Simulation summary

Compound; Space group; Functional; Remark; Energy of formation [eV per atom]
LuSeCl; Pmmn, no. 59; MS2; doubtful: it includes the strain energy of another functional's geometry; -2.09
PtNi2CuRu4; P4mm, no. 99; DFT-PBEsol; -; 0.20
SmIrAl6; P4/mmm; SevenNet-0 (machine-learned potential); not the ground state; -0.53
VHfS2Se2; P-3m1; DFT-PBEsol; doubtful: it includes the strain energy of another functional's geometry; -1.12
Ca3MgGe6; Pm, no. 6; DFT-PBEsol; -; -0.25
Y2HgAl; P4/mmm, no. 123; MS1; -; -0.58
V8N; P4_2/mnm, no. 136; optB88-vdW; doubtful: it includes the strain energy of another functional's geometry; -0.37
Cu2SrGeS4; I-42m, no. 121; DFT-r2SCAN; -; -0.91